Simulation summary

When an O vacancy near the interface of SiO2 on the polar faces of 4H-SiC (model 3) (4.4 Å into the amorphous SiO2 from interface 2, the C face, (000-1), of 4H-SiC against SiO2, at a site bonded to 2 Si) is calculated with hybrid DFT (HSE06) (remark: one site in one model; a metastable level; this method missed its lab check), the position of the +2/+1 charge transition level relative to the valence-band maximum of 4H-SiC is 0.58 eV, the +2/+1 ionization level below the CBM of 4H-SiC is 2.56 eV, the trap energy E$_{T}$ − E$_{V}$ for the +2/+1 transition, with respect to the a-SiO$_{2}$ valence band is 3.09 eV and the trap depth below the conduction band of amorphous SiO$_{2}$, +2/+1 transition is 4.38 eV.